First-principles data

Q: What does HSE06 on r2SCAN+rVV10 geometries give for Al-doped t-HfO2 (P42/nmc, 12.5% cation substitution, 3.12% of O sites vacant for charge compensation, dopants filling successive cation planes normal to the polar-phase c axis) (no applied stress or strain, modeled with a Hf28Al4O62 cell) (remark: not checked against measurements; the tetragonal cell is distorted, and is tetragonal only on average)?
A: The computed energy gap (counting any defect levels) is 5.99 eV.

Task: estimate the r²SCAN result for a Ga atom (bonded to 4 O; 3.47 Å from the defect) at an O vacancy holding two H (charge 0; as two H on metals; the missing O was bonded to 2 In, 1 Ga and 1 Zn; nearest metals In at 1.6 Å, Ga at 1.8 Å, Zn at 2.7 Å, In at 3.3 Å and Ga at 3.8 Å) in In-Ga-Zn oxide (amorphous, 1:3:2 metal atomic ratio) (remark: not checked against measurements; a learned potential made the glass; the structure isn't a minimum in HSE06; includes a lasting rearrangement of the glass; with the core hole its sign may differ).
Answer: Ga 1s binding energy shift in the initial-state approximation, relative to the Ga mean in the pristine film 0.00 eV and defect-induced initial-state shift in the Ga 1s binding energy of the same atom -0.17 eV

Task: estimate the detailed balance with unit sticking on optB88-vdW//rev-vdW-DF2 result for AlH2Cl on Cu(111) (remark: the same calculation in rev-vdW-DF2 missed its lab check on binding energies).
Answer: log10(kd/s⁻¹) for desorption at 200 °C 0.9, log10(kd/s⁻¹) for desorption at 300 °C 3.6 and log10(kd/s⁻¹) for desorption at 400 °C 5.5

Q: What does RPBE//rev-vdW-DF2 give for MoF3 on Mo(321) (remark: the same calculation in rev-vdW-DF2 missed its lab check; some starts fell apart, so it may be short-lived)?
A: The E_ads (negative if bound) is -3.76 eV and the E_f [reference phases: Mo(s), HF(g), H2(g)] is -2.81 eV.